Simulation summary

- Fm-3m SnTe(110) on Fd-3m Ge(110), fit 2: r2SCAN+rVV10 with HSE06 band edges valence-band edge of SnTe above that of Ge -0.0974 eV, conduction-band edge of SnTe above that of Ge -0.514 eV
- Fm-3m PbF2(110) on I4/mmm SnF4(001): r2SCAN+rVV10 with HSE06 band edges valence-band edge of PbF2 above that of SnF4 4.78 eV, conduction-band edge of PbF2 above that of SnF4 4.67 eV
- CaSO4 (010)/KAlF4 (001) interface: r2SCAN+rVV10 with HSE06 band edges valence-band edge of CaSO4 above that of KAlF4 -0.306 eV, conduction-band edge of CaSO4 above that of KAlF4 -1.79 eV
- Fm-3m CaF2(110) on Ia-3 Pr2O3(110): r2SCAN+rVV10 with HSE06 band edges (remark: 4f levels left out) valence-band edge of CaF2 above that of Pr2O3 -2.91 eV, conduction-band edge of CaF2 above that of Pr2O3 1.53 eV
- CdCl2 (0001)/cubic ZnS (111)A interface: r2SCAN+rVV10 with HSE06 band edges valence-band edge of CdCl2 above that of ZnS -3.32 eV, conduction-band edge of CdCl2 above that of ZnS -1.86 eV
- SrGeTeO6 (11-22)/CaMg2As2 (0001) interface: r2SCAN+rVV10 with HSE06 band edges valence-band edge of SrGeTeO6 above that of CaMg2As2 -4.10 eV, conduction-band edge of SrGeTeO6 above that of CaMg2As2 -0.699 eV
- CrBr3 (0001)/MoSe2 (0001) interface: r2SCAN+rVV10 with HSE06 band edges valence-band edge of CrBr3 above that of MoSe2 -2.01 eV, conduction-band edge of CrBr3 above that of MoSe2 -0.409 eV
- Pna21 ZnCl2(010) on Immm CsS(101), fit 2: r2SCAN+rVV10 with HSE06 band edges valence-band edge of ZnCl2 above that of CsS -3.09 eV, conduction-band edge of ZnCl2 above that of CsS -0.229 eV
- GaP (100)/InPO4 (011) interface: r2SCAN+rVV10 with HSE06 band edges valence-band edge of GaP above that of InPO4 2.66 eV, conduction-band edge of GaP above that of InPO4 0.345 eV
- Zr3GeO8 (001)/t-HfO2 (001) interface: r2SCAN+rVV10 with HSE06 band edges valence-band edge of Zr3GeO8 above that of HfO2 0.000572 eV, conduction-band edge of Zr3GeO8 above that of HfO2 -0.589 eV
- P-3m1 MgBr2(0001) on P-3m1 CaZn2P2(0001), fit 2: r2SCAN+rVV10 with HSE06 band edges valence-band edge of MgBr2 above that of CaZn2P2 -3.50 eV, conduction-band edge of MgBr2 above that of CaZn2P2 0.460 eV
- NaCl (100)/SrS2 (112) interface, lattice match 3: r2SCAN+rVV10 with HSE06 band edges valence-band edge of NaCl above that of SrS2 -3.60 eV, conduction-band edge of NaCl above that of SrS2 0.707 eV